Compound & Case & Method & Remark & Result \\
\hline
Mn + Ni system (two neutral atoms in free space) & lowest-energy state found, separate α and β spatial orbitals & scalar-relativistic Hartree-Fock & unlike r2SCAN's & difference between the numbers of majority- and minority-spin electrons at 0.5 Å 5; difference between the numbers of majority- and minority-spin electrons at 1.2 Å 5; difference between the numbers of majority- and minority-spin electrons at 1.6 Å 7; difference between the numbers of majority- and minority-spin electrons at 1.8 Å 7; difference between the numbers of majority- and minority-spin electrons at 2 Å 7 \\
clean (100) surface of TiN & reaction SiMe2Cl2 → SiMe2Cl* + Cl* (SiMe2Cl2 = dichlorodimethylsilane), 1.16 nm² periodic slab, gas held at 10 Pa & transition-state theory on optB88-vdW//r2SCAN+rVV10 & r2SCAN+rVV10 missed its lab check on sticking probabilities; a lower path may exist; the product can fall back, so it assumes a further step that takes 1 s & log10 of the net rate per site in s⁻¹ at 150 °C, ignoring competing reactions 2.3; log10 of the net rate per site in s⁻¹ at 250 °C, ignoring competing reactions 1.1; log10 of the net rate per site in s⁻¹ at 350 °C, ignoring competing reactions -1.2; log10 of the net rate per site in s⁻¹ at 450 °C, ignoring competing reactions -2.8 \\
a-SiO2 slab with 4.1 surface OH per nm² & MoCl5 adsorbed on a full inhibitor layer of (3-aminopropyl)triethoxysilane (bound by APTES + H* → SiC7H18NO2* + C2H6O; 1.4 per nm²), less one molecule per cell,, simulation cell cross-section 1.45 nm² & HSE06-D3(BJ)//r2SCAN+rVV10 & not checked against measurements; one patch of a glass that a learned potential made; the slab has a lower form & adsorption energy of the intact molecule, negative when bound -1.51 eV \\
adsorbed aluminum cluster of 6 atoms on clean distorted cubic TaN(100) & most favorable lying-down configuration & DFT-PBEsol & a soft, vacancy-free slab, unlike the real crystal & shortest intracluster Al–Al distance 2.85 Å; shortest bond length to surface N 1.97 Å; cluster charge by Bader (QTAIM) partitioning 3.05 e; μ_spin(cluster), Hirshfeld 0.0 μ_B; cluster adhesion energy referenced to the unrelaxed gas-phase cluster in its supported shape (positive means bound) 12.45 eV \\
reaction Mo((CH3)3CN)2(N(CH3)2)2(g) + 2 SiCl4(g) + 5 H2(g) → MoSi2(s) + 2 CH3C(CH2)CH3(g) + 2 CH3NCH2(g) + 8 HCl(g) + 2 NH3(g) & - & rev-vdW-DF2 & this method missed its lab check, putting depositions too far uphill & reaction energy (electronic) 6.78 eV; Gibbs free energy of reaction at 200 °C and 1 bar partial pressure of each gas 1.95 eV; Gibbs free energy of reaction at 300 °C and 1 bar partial pressure of each gas 0.97 eV; Gibbs free energy of reaction at 400 °C and 1 bar partial pressure of each gas 0.00 eV \\
L21 ScNi2Sn & r²SCAN geometry & r2SCAN+SOC + Boltzmann transport with a constant mean free path & the same calculation in r2SCAN missed its lab check & single-band carrier concentration at 295 K from the absolute value of the mean RH 3.06 ×10²² cm⁻³; μ_Hall/ℓ (T = 295 K, MFP ℓ in nm) 1.56 cm2/V·s \\
Ir(111), with a quarter layer of O in fcc hollows (2×2) & surface Ir atom (bonded to 9 Ir, and to C of the adsorbate; 1.2 Å below the adsorbate-free surface's top heavy atom) beside intact adsorbed pyrrole, coverage 0.98 per nm² & PBEsol ΔSCF on r2SCAN+rVV10 geometries & its lab check passed, but had no case like this; a bond of the surface opens & binding energy of the Ir 4f7/2 photoemission line (zero at the Fermi level, calibrated using one measured line) 60.67 eV; Ir 4f7/2 binding energy shift relative to the substrate peak -0.13 eV \\
SiH4 adsorbed on fluorinated anatase TiO2(001), with 4.7 terminal F per nm² & coverage 0.78 per nm², intact & HSE06-D3//r2SCAN+rVV10 & not checked against measurements; the real surface's reconstruction is left out & adsorbate binding energy Eb (more negative = stronger binding) -0.32 eV \\
dissociation of adsorbed CHCHCH into adsorbed C2H2 and CH on the Si-terminated NiSi2(111) surface & - & r2SCAN+rVV10//rev-vdW-DF2 & the same calculation in rev-vdW-DF2 missed its lab check & transition-state energy relative to the adsorbed reactant 2.66 eV \\
clean (2 × 1) Si(001) surface & band of the scissor of AsH2 bonded to Ge (one mode per cell) at the reacting site after the step AsH3(g) → AsH2* + H* (at neighbouring atoms of two dimers in one row (bare Ge and bare Ge)), supercell cross-section 2.4 nm² & DFT-PBEsol & not checked against measurements; the product may have lower forms & IR intensity per cell with the field normal to the surface 0.0 km/mol \\
a-Al2O3 on a-InGa3Zn2O8 & In atom (bonded to 6 O at 2.13 to 2.30 Å; 1.2 Å into the amorphous InGa3Zn2O8 from the interface) in a stack & DFT-HSE06 & one small model of the interface & net charge on In from ground-state IAO population analysis 1.22 e \\
bare amorphous InGaZnO4 & N atom (bonded to N, and to Zn of the surface) of intact adsorbed N2O, coverage 0.86 per nm² & PBEsol ΔSCF on r2SCAN+rVV10 geometries & not checked against measurements; one small patch, and a learned potential made the glass; less sure, as electrons probably drifted into a level that the hole pulls down & N 1s XPS chemical shift referenced to the N-bonded N atom of gas-phase N2O -0.50 eV \\